Simulation summary

At the r2SCAN+rVV10 level, an unsupported 5-cation-layer (111) slab cleaved from ferroelectric o-Hf0.5Zr0.5O2 (Pca21) (polar axis c, Hf and Zr in alternate planes, 1×2 cell, with 3 × (F⁻ added on the positive face and O replaced by F on the negative face) per 91 Å² cell) (remark: the same calculation in HSE06 missed its lab check; the k-mesh can miss a band edge) shows a depth of the bulk valence band maximum below the vacuum level of the positive polar face of 7.23 eV and an ionization energy from the bulk VBM at the negative polar surface of 6.64 eV.
At the one-shot HSE06 on r2SCAN+rVV10 orbitals and geometries level, an isolated slab with 8 metal-atom layers built from bulk P42/nmc ZrO2 in the (112) orientation (indexed on a 3.6 × 3.6 × 5.2 Å cell, with 5 H2O taken up on each face per 37 Å² cell) (remark: not checked against measurements; it may have no barrier to the lower form; some molecules are loosely bound and turn easily; sensitive to the arrangement of H; only metastable; the k-mesh can miss a band edge) shows an ionisation potential averaged over the two faces of 6.74 eV, an electron affinity referenced to the mean vacuum level of the two surfaces of 0.95 eV and a calculated E_gap (counting any surface states) of 5.79 eV.
At the HSE06 on r2SCAN+rVV10 geometries level, an unsupported 4-cation-layer (101) slab cleaved from ferroelectric o-HfO2 (Pca21) (polar axis c, with 3 H2O taken up on each face and 1 × (H⁺ taken off on the positive face and H⁺ added on the negative face) per 36 Å² cell) (remark: this method missed its lab check; sensitive to the arrangement of H; the k-mesh can miss a band edge) shows a depth of the bulk valence band maximum below the vacuum level of the positive polar face of 7.60 eV and an ionization energy from the bulk VBM at the negative polar surface of 6.34 eV.